{"compound": "O8Sr2Tl3Y", "space_group": "P21/m", "method": "DFT-HSE06", "theoretical band gap [eV]": 2.05}
{"compound": "AlBeCuS7Si2", "space_group": "P61", "method": "DFT-HSE06", "theoretical band gap [eV]": 2.78}
{"compound": "BiInMgO6Zn", "space_group": "R3", "method": "DFT-HSE06", "theoretical band gap [eV]": 2.34}
{"compound": "Nb3Si4Y2", "space_group": "Pnma", "method": "DFT-r2SCAN", "theoretical band gap [eV]": 0.00}
{"compound": "ErIrOs", "space_group": "Imma", "method": "DFT-r2SCAN", "remark": "4f levels left out", "theoretical band gap [eV]": 0.00}